Simulation summary

compound, method, remark, result
AuSb/ZrO2 interface, DFT-r2SCAN, a learned potential made the glass; this method failed a lab check: effective work function on HfO₂, effective work function 4.682 eV
"crystalline NbPd/ZrO2 interface, interfacial oxygen 2 nm⁻²", DFT-r2SCAN, a learned potential made the glass; this method failed its lab check, effective work function 3.994 eV
crystalline CuW on amorphous HfSiO4 with 7 O/nm² between them, DFT-r2SCAN, a learned potential made the glass; this method failed its lab check, effective work function 5.117 eV
GaRe/ZrO2 interface, DFT-r2SCAN, a learned potential made the glass; this method failed a lab check: effective work function on HfO₂, effective work function 3.935 eV
"largely disordered W3La/HfO2 interface, interfacial oxygen 2 nm⁻²", DFT-r2SCAN, a learned potential made the glass; this method failed its lab check, effective work function 3.524 eV
Ti3Sb on amorphous ZrO2, DFT-r2SCAN, a learned potential made the glass; this method failed a lab check: effective work function on HfO₂, effective work function 3.758 eV
largely disordered Ca3Mo/Al2O3 interface, DFT-r2SCAN, a learned potential made the glass; this method failed its lab check, effective work function 2.895 eV
crystalline Ti3Au/HfO2 interface, DFT-r2SCAN, a learned potential made the glass; this method failed its lab check, effective work function 3.612 eV
"largely disordered Hf3Ir/ZrO2 interface, interfacial oxygen 4.5 nm⁻²", DFT-r2SCAN, a learned potential made the glass; this method failed its lab check, effective work function 3.541 eV
"crystalline NbC/HfSiO4 interface, interfacial oxygen 4.5 nm⁻²", DFT-r2SCAN, a learned potential made the glass; this method failed its lab check, effective work function 4.225 eV
Lu3Zr on amorphous SiO2, DFT-r2SCAN, a learned potential made the glass, effective work function 3.288 eV; work function of the parted electrode 2.912 eV; unrelaxed work of separation 2.915 J/m²
"crystalline HfMo/ZrO2 interface, interfacial oxygen 4.5 nm⁻²", DFT-r2SCAN, a learned potential made the glass; this method failed its lab check, effective work function 3.415 eV
"largely disordered AuSc/HfO2 interface, interfacial oxygen 4.5 nm⁻²", DFT-r2SCAN, a learned potential made the glass; this method failed its lab check, effective work function 3.501 eV
PdTa/SiO2 interface, DFT-r2SCAN, a learned potential made the glass, effective work function 4.371 eV; work function of the parted electrode 4.300 eV; unrelaxed work of separation 1.081 J/m²
Au3Fe/HfO2 interface, DFT-r2SCAN, a learned potential made the glass; this method failed a lab check: effective work function on HfO₂, effective work function 4.706 eV
crystalline TcW on amorphous HfO2 with 4.5 O/nm² between them, DFT-r2SCAN, a learned potential made the glass; this method failed its lab check, effective work function 4.465 eV